First-principles data

Formula  Symmetry  Case  Theory  Static εr
Be3CdS3Se  R3m  cell parameters taken from Be3ZnS3Se  GGA-PBEsol  9.2